[DFT-r2SCAN] In₅Ga₂PSb₆ (No. 160), Sn(In) center (site 4 of 5), 20% Sn substitution (remark: doubtful): M_tot per cell = 0.102 μB, maximum atom-resolved spin moment = 0.030 μB
[DFT-r2SCAN] KGdPdO₃ (No. 12), neutral V(O) center (next to 1 Pd), supercell size: 36 atoms: M_tot per cell = 42 μB, maximum atom-resolved spin moment = 6.749 μB
[DFT-r2SCAN] GeSiO₄ (No. 65), Br(O) center (next to 1 Ge and 2 Si), substituted fraction x = 1/16: M_tot per cell = 1 μB, maximum atom-resolved spin moment = 0.257 μB
[DFT-PBEsol] Ga3Al2PAs4 (P1), neutral Al vacancy (next to 4 As), 30-atom cell (remark: doubtful): M_tot per cell = 0.129 μB, maximum atom-resolved spin moment = 0.018 μB
[optB88-vdW] orthorhombic perovskite potassium trifluoromanganate (No. 62), O(F) center (3-fold site), 4.17% O substitution (remark: not the ground state): M_tot per cell = 39 μB, maximum atom-resolved spin moment = 4.572 μB
[TASK] BeTe (F-43m), Ge substituting for Te, 1 in 27: M_tot per cell = 2 μB, maximum atom-resolved spin moment = 0.280 μB
[DFT-r2SCAN] PbMn₂Br₆, Te(Br) center (next to 3 Mn) in a sheet, substituted fraction x = 1/18: M_tot per cell = 29 μB, maximum atom-resolved spin moment = 4.624 μB
[DFT-r2SCAN] SrLa₂RuO₆ (No. 148), N(O) center, substituted fraction x = 1/24: M_tot per cell = 9 μB, maximum atom-resolved spin moment = 1.501 μB
[DFT-HSE06] Ga₄P₃As (No. 17), Ge(As) center, substituted fraction x = 1/4 (remark: doubtful): M_tot per cell = 0.000 μB, maximum atom-resolved spin moment = 0.000 μB
[DFT-r2SCAN] ilmenite-type CuVO₃ (No. 148), Zr(Cu) center, substituted fraction x = 1/8: M_tot per cell = 3 μB, maximum atom-resolved spin moment = 0.766 μB
[DFT-r2SCAN] SiGe (No. 115), neutral V(Ge) center (next to 2 Ge and 2 Si), supercell size: 64 atoms (remark: doubtful: the moment doesn't fit the electron count, so bands are partly filled on this k-mesh): M_tot per cell = 0.750 μB, maximum atom-resolved spin moment = 0.136 μB
[r²SCAN+rVV10] CsK₂CoO₂ (No. 139), neutral V(O) center, supercell size: 30 atoms (remark: doubtful: the cell isn't fully relaxed): M_tot per cell = 10 μB, maximum atom-resolved spin moment = 1.869 μB
[OFR2] NiRhF₆ (No. 148), neutral V(F) center, supercell size: 32 atoms: M_tot per cell = 11 μB, maximum atom-resolved spin moment = 1.739 μB
[PBEsol+U] columbite titanium(IV) oxide, Na(Ti) center, substituted fraction x = 1/8 (remark: doubtful: the moment doesn't fit the electron count, so bands are partly filled on this k-mesh): M_tot per cell = 1.969 μB, maximum atom-resolved spin moment = 0.550 μB
[HISS] delafossite CuAlO2 (R-3m), As substituting for O, 1 in 14: M_tot per cell = 1 μB
[DFT-PBEsol] LiC2H3O5 (P1), N substituting for O (site 4 of 5), 1 in 20: M_tot per cell = 1 μB, maximum atom-resolved spin moment = 0.152 μB
[DFT-r2SCAN] Li₈PtO₆ (No. 148), N(O) center, 16.7% N substitution: M_tot per cell = 1 μB, maximum atom-resolved spin moment = 0.611 μB
[mTASK] SrNiTeO₆ (No. 149), neutral V(O) center, supercell size: 27 atoms: M_tot per cell = 4 μB, maximum atom-resolved spin moment = 2.099 μB
[TPSS] LiNbO3-type magnesium titanium trioxide, W(Ti) center, substituted fraction x = 1/8: M_tot per cell = 2 μB, maximum atom-resolved spin moment = 1.082 μB
[DFT-PBEsol] Mg₂Ni₃O₈ (No. 12), Cl(O) center (next to 1 Mg and 2 Ni), substituted fraction x = 1/16 (remark: doubtful): M_tot per cell = 0.360 μB, maximum atom-resolved spin moment = 0.129 μB
[MS0] Y₂MnSnO₆ (No. 146), neutral V(O) center (site 2 of 2), supercell size: 40 atoms: M_tot per cell = 20 μB, maximum atom-resolved spin moment = 4.527 μB
[r²SCAN+D3(BJ)-ATM] BaLaNO (Pmc21), neutral N interstitial, 32-atom cell (remark: doubtful: it relaxed to a cell whose proportions differ from the given one's by over 8%): M_tot per cell = 1 μB, maximum atom-resolved spin moment = 0.182 μB
[LDA (VWN)] Th₂S₂SeH₂, Bi(Se) center in a sheet, substituted fraction x = 1/4: M_tot per cell = 1 μB, maximum atom-resolved spin moment = 0.246 μB
[HLE17] Li₂CeN₂ (No. 164), S(N) center, substituted fraction x = 1/12: M_tot per cell = 1 μB, maximum atom-resolved spin moment = 0.511 μB